First-principles data

Calculations on fluorite MgF₂ (Fm3̄m, #225) with r2SCAN+D3(BJ) yield a direction-averaged hole mass mh (harmonic mean) of 1.911 m_0. Calculations on rhombohedral Li₂BiNbO₆ (R3, #146) with RPBE (remark: doubtful) yield a direction-averaged hole mass mh (harmonic mean) of 2.510 m_0. With vdW-DF-cx, we obtain for cubic Rb₃PBr₆ (Fm3̄m, #225) a direction-averaged hole mass mh (harmonic mean) of 0.810 m_0. With PBEsol, we obtain for rhombohedral ScGaO₃ (R32, #155) (with the lattice vectors of ScAlO₃) (remark: doubtful) a direction-averaged hole mass mh (harmonic mean) of 2.397 m_0.